DFT results

bare Re(0001) substrate, ordered monolayer of the phosphonic acid C6H7O3P (R-PO(OH)2 → RPO3H* + ½ H2, R = phenyl) by r²SCAN+rVV10 on rev-vdW-DF2 geometries (remark: this kind of calculation missed its lab check) => packing density with the lowest energy per molecule among 3.81, 4.36 and 5.08 5.08 molecules/nm²
bare Au(111) substrate, ordered monolayer of the carboxylic acid C7HF5O2 (R-COOH → RCOO* + ½ H2, R = pentafluorophenyl) by r²SCAN+rVV10 on rev-vdW-DF2 geometries (remark: this kind of calculation missed its lab check; without the herringbone reconstruction) => packing density with the lowest energy per molecule among 2.75, 3.43 and 3.92 3.92 molecules/nm²
adsorbate-free rutile-type SnO$_{2}$(110), ordered monolayer of the thiol C6H5F9S (R-SH → RS* + H*, R = 1H,1H,2H,2H-perfluorohexyl, H* on a surface anion) by r²SCAN+rVV10 on rev-vdW-DF2 geometries (remark: this kind of calculation missed its lab check; sensitive to the slab's thickness) => packing density with the lowest energy per molecule among 1.86, 2.33 and 3.11 1.86 molecules/nm²
adsorbate-free rutile-type TiO$_{2}$(110), ordered monolayer of the phosphonic acid C11H26NO3P (R-PO(OH)2 → RPO3H* + H*, R = 11-aminoundecyl, H* on a surface anion) by optB88-vdW on rev-vdW-DF2 geometries (remark: this kind of calculation missed its lab check; sensitive to the slab's thickness; at one density or more, not every molecule is bonded to the surface; at one density or more, protons moved, so the layer isn't quite the equation's product) => packing density with the lowest energy per molecule among 2.61, 3.49 and 5.23 2.61 molecules/nm²
unmodified AlN (10$\bar{1}$0) surface, ordered monolayer of the thiol C11H22S (R-SH → RS* + H*, R = undec-10-enyl, H* on a surface anion) by rev-vdW-DF2 (remark: this kind of calculation missed its lab check) => packing density with the lowest energy per molecule among 2.59, 3.24 and 4.32 3.24 molecules/nm²
bare Cu(110) substrate, ordered monolayer of the carboxylic acid C13H26O2 (R-COOH → RCOO* + ½ H2, R = dodecyl) by optB88-vdW on rev-vdW-DF2 geometries (remark: this kind of calculation missed its lab check) => packing density with the lowest energy per molecule among 3.72, 4.46 and 5.58 4.46 molecules/nm²
bare Rh(111) substrate, ordered monolayer of the carboxylic acid C7HF5O2 (R-COOH → RCOO* + ½ H2, R = pentafluorophenyl) by optB88-vdW on rev-vdW-DF2 geometries (remark: this kind of calculation missed its lab check) => packing density with the lowest energy per molecule among 2.68, 3.22 and 4.02 4.02 molecules/nm²
α-Al$_{2}$O$_{3}$ (surface orientation (1$\bar{1}$02), no adsorbates), ordered monolayer of the amine C18H39N (R-NH2 → RNH2*, R = octadecyl) by rev-vdW-DF2 (remark: this kind of calculation missed its lab check) => surface density that minimises the energy per molecule, of the two values 2.74 and 4.11 4.11 molecules/nm²
bare Ag(111), ordered monolayer of the carboxylic acid C12H22O2 (R-COOH → RCOO* + ½ H2, R = undec-10-enyl) by BEEF-vdW on rev-vdW-DF2 geometries (remark: this kind of calculation missed its lab check) => packing density with the lowest energy per molecule among 3.97, 4.63 and 5.56 3.97 molecules/nm²
bare Ir(111), ordered monolayer of the alkyne C12H5F17 (R-C≡CH → RCC* + ½ H2, R = 1H,1H,2H,2H-perfluorodecyl) by BEEF-vdW on rev-vdW-DF2 geometries (remark: this kind of calculation missed its lab check) => packing density with the lowest energy per molecule among 2.24, 2.62 and 3.14 2.62 molecules/nm²
bare m-HfO$_{2}$(001) surface, ordered monolayer of the carboxylic acid C12H22O2 (R-COOH → RCOO* + H*, R = undec-10-enyl, H* on a surface anion) by optB88-vdW on rev-vdW-DF2 geometries (remark: this kind of calculation missed its lab check; at one density or more, includes a rearrangement of the surface) => surface density that minimises the energy per molecule, of the two values 2.53 and 3.79 2.53 molecules/nm²
adsorbate-free β-phase Ga$_{2}$O$_{3}$(010), ordered monolayer of the phosphonic acid C10H6F17O3P (R-PO(OH)2 → RPO3H* + H*, R = 1H,1H,2H,2H-perfluorodecyl, H* on a surface anion) by r²SCAN+rVV10 on rev-vdW-DF2 geometries (remark: this kind of calculation missed its lab check; at one density or more, protons moved, so the layer isn't quite the equation's product; at one density or more, includes a rearrangement of the surface) => surface density that minimises the energy per molecule, of the two values 1.46 and 2.91 1.46 molecules/nm²
H-covered diamond(111) with one H per top C site, ordered monolayer of the alkene C6H12 (C-H* + R-CH=CH2 → C-CH2CH2R*, R = butyl) by BEEF-vdW on rev-vdW-DF2 geometries (remark: this kind of calculation missed its lab check) => packing density with the lowest energy per molecule among 3.65, 4.56 and 5.21 4.56 molecules/nm²
bare Al(111), ordered monolayer of the phosphonic acid C18H39O3P (R-PO(OH)2 → RPO3* + H2, R = octadecyl) by rev-vdW-DF2 (remark: this kind of calculation missed its lab check; at one density or more, the molecules pull a cation off the surface, and may etch it) => packing density with the lowest energy per molecule among 3.63, 4.15 and 4.84 4.84 molecules/nm²
bare monoclinic WO3(001), ordered monolayer of the thiol C11H25NS (R-SH → RS* + H*, R = 11-aminoundecyl, H* on a surface anion) by optB88-vdW on rev-vdW-DF2 geometries (remark: this kind of calculation missed its lab check; at one density or more, protons moved, so the layer isn't quite the equation's product) => surface density that minimises the energy per molecule, of the two values 1.84 and 3.69 3.69 molecules/nm²